Computed values

monoclinic Rb2K2RuO4 (C2/m)
functional: r2SCAN
largest spin moment within a sphere: 0.99 μB

orthorhombic YPdAg (Cmcm)
functional: r2SCAN
field gradient Vzz (Y): -2.14 ×10²¹ V/m²
field gradient's asymmetry (Y): 0.37
field gradient Vzz (Pd): -7.25 ×10²¹ V/m²
field gradient's asymmetry (Pd): 0.07
quadrupole coupling size (Pd): 116 MHz
highest NQR line (Pd): 34.7 MHz

NbV3Mo6 (P-1)
functional: r2SCAN
field gradient Vzz (Nb): 3.96 ×10²¹ V/m²
field gradient's asymmetry (Nb): 0.47
quadrupole coupling size (Nb): 30.7 MHz
highest NQR line (Nb): 5.02 MHz

monoclinic Cs2MoO2S2 (P21/c)
functional: r2SCAN+rVV10
shear modulus: 9.3 GPa
Young's modulus: 23.9 GPa
Poisson ratio: 0.28
density: 3.85 g/cm³
hydrostatic bulk modulus: 17.6 GPa
universal anisotropy index: 0.63